Calculated properties

* In3WTe2 (I4/mmm): DFT (LDA) DOS near E_F (about ±0.2 eV) 0.838 states/eV per atom
* La3SnO (Pm-3m), (001)-plane biaxial strain: +1.6%, cell clamped out of plane: AM05 DOS near E_F (about ±0.2 eV) 1.002 states/eV per atom, strain energy E_s 6.634 meV/atom, average in-plane stress (tensile positive) 2.678 GPa
* BaAuSi2Ge (I4mm): DFT (r2SCAN) DOS near E_F (about ±0.2 eV) 0.223 states/eV per atom, intraband plasma frequency ω_p (isotropic average) 4.949 eV, ω_p (basal plane) 5.865 eV, intraband plasma energy for polarisation parallel to the c axis 2.163 eV, direction-averaged ρλ 19.76 10⁻¹⁶ Ω m², basal-plane ρλ 14.39 10⁻¹⁶ Ω m²
* Hf3NbC4 (Pm-3m), fixed Hf3ZrC4 cell: DFT (r2SCAN) DOS near E_F (about ±0.2 eV) 0.186 states/eV per atom
* NiAl2 (Cmcm): DFT (LDA) DOS near E_F (about ±0.2 eV) 0.406 states/eV per atom
* SrCaNiGa (R3m): hybrid DFT (HSE06) DOS near E_F (about ±0.2 eV) 0.685 states/eV per atom, average Fermi velocity 4.648 10⁵ m/s
* Hf5Mo (Cmmm): rVV10 DOS near E_F (about ±0.2 eV) 1.056 states/eV per atom
* Ta2WMo (Fm-3m): hybrid DFT (HSE06) (remark: doubtful) DOS near E_F (about ±0.2 eV) 0.683 states/eV per atom, average Fermi velocity 7.021 10⁵ m/s
* AuAg (Fd-3m): PBEsol+SOC (remark: doubtful) DOS near E_F (about ±0.2 eV) 0.316 states/eV per atom
* Pd5GeP (P4/mmm): optB88-vdW DOS near E_F (about ±0.2 eV) 0.450 states/eV per atom
* AgAs (P-3m1): DFT (LDA) DOS near E_F (about ±0.2 eV) 0.399 states/eV per atom, average Fermi velocity 7.073 10⁵ m/s
* Rh3Ag2Sb (P-3m1), under biaxial strain of -2.4% in the (0001) plane: rMS-RPBEl DOS near E_F (about ±0.2 eV) 0.832 states/eV per atom
* Zr2Co2Cu (Immm): DFT-PBEsol DOS near E_F (about ±0.2 eV) 0.919 states/eV per atom, isotropic shear modulus μ (Hill approximation) 37.49 GPa, E_VRH 104.6 GPa, ν_VRH 0.394, polycrystalline longitudinal elastic wave velocity v_l 5.149 km s⁻¹, isotropic aggregate V_S 2.150 km s⁻¹
* AlSb (P63/mmc): rMS-RPBEl DOS near E_F (about ±0.2 eV) 0.361 states/eV per atom, average Fermi velocity 8.115 10⁵ m/s
* Mg4Sc4ZnNi (Cmmm): DFT (LDA) DOS near E_F (about ±0.2 eV) 0.879 states/eV per atom
* ZnAsS (Pmn21): BEEF-vdW (remark: doubtful: it relaxed to a cell whose proportions differ from the given one's by over 8%) DOS near E_F (about ±0.2 eV) 0.361 states/eV per atom
* TiAl (P-6m2): hybrid DFT (HSE06) DOS near E_F (about ±0.2 eV) 0.782 states/eV per atom, average Fermi velocity 4.741 10⁵ m/s
* BaSbAs (Amm2), at 3 GPa: vdW-DF (remark: doubtful) DOS near E_F (about ±0.2 eV) 0.296 states/eV per atom
* 2H-TaS2, under biaxial strain of +3% in the (0001) plane: rev-vdW-DF2 DOS near E_F (about ±0.2 eV) 0.891 states/eV per atom, strain energy E_s 27.66 meV/atom, average in-plane stress (tensile positive) 7.415 GPa
* ordered LaIn0.5Ga0.5 (P4/mmm): hybrid DFT (HSE06) DOS near E_F (about ±0.2 eV) 0.376 states/eV per atom, average Fermi velocity 4.913 10⁵ m/s, isotropic shear modulus μ (Hill approximation) 28.09 GPa, E_VRH 71.69 GPa, elastic constant C11 72.54 GPa, elastic constant C12 43.57 GPa
* ScRhPtZn (F-43m): DFT (LDA) DOS near E_F (about ±0.2 eV) 0.432 states/eV per atom, average Fermi velocity 3.807 10⁵ m/s
* VNi5 (Cmmm): DFT (LDA) DOS near E_F (about ±0.2 eV) 1.073 states/eV per atom
* TaW (Cmme): DFT (LDA) DOS near E_F (about ±0.2 eV) 0.649 states/eV per atom, average Fermi velocity 6.208 10⁵ m/s
* SrAgZn (P4/nmm): DFT-PBEsol DOS near E_F (about ±0.2 eV) 0.563 states/eV per atom, isotropic shear modulus μ (Hill approximation) 15.27 GPa, E_VRH 40.47 GPa, elastic constant C11 62.86 GPa, elastic constant C12 21.30 GPa, elastic constant C13 32.17 GPa